Simulation summary

## F/Si(100)-(2×1) (two F per dimer, one on each atom), one impact of a neutral 35 eV Ar atom, incident along the normal, on a line that passes 1.31 Å from Si 2.5 Å below the top and 0.63 Å from Si 3.9 Å below the top, slab at 0 K, at the moment of the greatest force on the projectile
r2SCAN+rVV10 on r2SCAN geometries results
remark: not checked against measurements; one trajectory, not a mean
PE vs. resting slab + distant projectile: 18.11 eV

## fluorinated monoclinic HfO2(-111), with 18.3 F per nm², one impact of a neutral 50 eV Ar atom, incident along the normal, on a line that passes 1.14 Å from F 1.0 Å above the top and 1.30 Å from Hf 0.5 Å below the top, slab at 0 K, at the moment of the greatest force on the projectile
r2SCAN+rVV10 on r2SCAN geometries results
remark: not checked against measurements; one trajectory, not a mean
PE vs. resting slab + distant projectile: 21.61 eV